Simulation summary

- GeSiO4 (space group Cmmm): GGA-PBEsol formation energy -2.28 eV per atom
- Ba<sub>2</sub>MgZnGe<sub>2</sub> (space group P-4m2): HSE theoretical band gap 0.00 eV
- CdAs<sub>2</sub> (space group I4<sub>1</sub>22), under 4.5 GPa: GGA-PBEsol lattice constant a 7.661 Å, lattice constant c 4.637 Å, density 6.400 g/cm³, mean distance to the nearest neighbour 2.500 Å, shortest distance from As to its first shell of neighbours 2.442 Å, longest distance from As to its first shell of neighbours 2.617 Å [measured: CdAs2 (tetragonal, I4122) at ambient pressure: a = 7.954, c = 4.678 Å (300 K), density 5.88 g/cm³]
- Sc<sub>2</sub>CCl<sub>2</sub> (space group R-3m): HSE06+D3(BJ) highest zone-centre vibration of the computed cell 630.7 cm⁻¹